{"formula": "180° wall between polar domains on the (31-40) plane of wurtzite ZnO", "case": "an IDB* broken by a kink at every 3.5 cells, which steps forward by shifting these kinks along, with both directions across the polar axis strained by -4%", "xc": "r2SCAN+rVV10", "remark": "not checked against measurements; small changes of the gap are unreliable", "calculated band gap (of a single domain, on the supercell's k-mesh) [eV]": 1.15, "calculated band gap (with the walls, on the supercell's k-mesh) [eV]": 1.14, "valence band edge relative to a single domain's [eV]": 0.06, "conduction band edge relative to a single domain's [eV]": 0.05}
{"formula": "tetragonal P2 Ru2 Sr1", "sg": "I4/mmm", "case": "r²SCAN geometry", "xc": "PBEsol + Boltzmann transport with a constant mean free path", "remark": "the same calculation in r2SCAN missed its lab check", "apparent carrier density from the size of the mean Hall coefficient at 295 K [×10²² cm⁻³]": 4.21, "Hall mobility at 295 K per nm of mean free path [cm²/(V s)]": 0.725}
{"formula": "gaseous Mo(NMe2)4⁻", "case": "doublet, anion of: tetrakis(dimethylamido)molybdenum", "xc": "PBE0-D3(BJ)//ωB97X-D3(BJ)", "remark": "the ion is at best metastable", "electronic energy of the quartet relative to the doublet [eV]": 0.15}
{"formula": "diffusion of the Mo vacancy along the (103)[010] symmetric tilt grain boundary in C11b MoSi2", "xc": "PBEsol", "remark": "not checked against measurements", "segregation energy from the same defect in bulk MoSi2 (negative if bound) [eV]": -0.88}